Computed values

orthorhombic Ti5Ru6As (#71) by MACE-MPA-0 (machine-learned potential) -> incompressibility 241 GPa
triclinic SnGe4CSi2 (#1) by SevenNet-0 (machine-learned potential) -> incompressibility 68 GPa
orthorhombic ZrNiSi (#44) by DFT (PBEsol) -> incompressibility 169 GPa
monoclinic V4CrW (#10) by DFT (PBEsol) -> incompressibility 230 GPa
YTiVIr2 (F222) by MACE-MPA-0 (machine-learned potential) (remark: doubtful: it relaxed to a cell whose proportions differ from the given one's by over 8%) -> incompressibility 128 GPa
Ba2NiPtO6 (P3m1) by MACE-MPA-0 (machine-learned potential) (remark: doubtful) -> incompressibility 87 GPa
orthorhombic Sc6Cd5Si (#65) by MACE-MPA-0 (machine-learned potential) -> incompressibility 64 GPa
monoclinic Cu3Ga8Ge4 (#5) by PET-OMat-S (machine-learned potential) -> incompressibility 61 GPa
NbIr3 (P63/mmc) by r2SCAN meta-GGA -> incompressibility 338 GPa
trigonal thallium(I) nitrite (#152) by r2SCAN meta-GGA -> incompressibility 27 GPa
tetragonal TaV2W2Si10 (#139) by DFT (PBEsol) -> incompressibility 205 GPa
monoclinic La2Ir2Pt4Zn (#12) by PET-OMAD-S (machine-learned potential) -> incompressibility 153 GPa
monoclinic InGaAl4Sb6 (#8) by PET-OMAD-S (machine-learned potential) -> incompressibility 50 GPa
orthorhombic InAu2Sb (#59) by MACE-MPA-0 (machine-learned potential) -> incompressibility 75 GPa
orthorhombic HfSnS4 (#74) by DFT (PBEsol) -> incompressibility 41 GPa
MnCo5Zn2 (I4/mmm) by DFT (PBEsol) -> incompressibility 191 GPa